## tetragonal MnRuO4 (I4_1md, tetragonal)
DFT (r2SCAN) results
atomic volume: 9.9 Å^3/atom

## rhombohedral ZnGaAsS (R3m, rhombohedral), V_As, growth conditions giving the lowest defect formation energy
r²SCAN with HSE06 band edges results
remark: further charges may be stable
E_f(q = +3, EF = E_VBM): 1.89 eV
E_f(q = +2, EF = E_VBM): 2.14 eV
E_f(q = +1, EF = E_VBM): 1.81 eV
E_f(q = 0, EF = E_VBM): 2.56 eV
E_f(q = -1, EF = E_VBM): 3.34 eV
E_f(q = -2, EF = E_VBM): 5.02 eV

## monoclinic AlSiO3(OH) (P2_1/c, monoclinic), (001) slab, O termination above SiH
DFT (r2SCAN) results
energy separation of unfilled surface states below the conduction-band bottom: 1.98 eV
direction-averaged surface stress (tensile positive): 4.9 N/m

## monoclinic Pt2IrO6 (C2/m, monoclinic)
hybrid DFT (HSE06) results
computed monolayer band gap: 1.69 eV

## triclinic C4H6Ag2F6O7S2 (P-1, triclinic)
r²SCAN+rVV10 results
monolayer thickness between outermost atomic centers: 9.52 Å
interlayer d-spacing of the bulk: 10.49 Å
shortest distance between atoms in adjacent layers: 2.54 Å

## monoclinic Pd2PbBi (Cm, monoclinic), (11-1) slab, PdBi termination above Pd
DFT (r2SCAN) results
workfunction: 4.29 eV

## monoclinic Sb4O6I (C2/m, monoclinic)
r²SCAN+rVV10 results
shortest distance between atoms in adjacent layers: 2.79 Å

## rhombohedral YAgTeS (R-3m, rhombohedral), (0001) slab, S termination above Y, from the bulk band edges
r²SCAN+rVV10 results
conduction band minimum below the vacuum level: 3.94 eV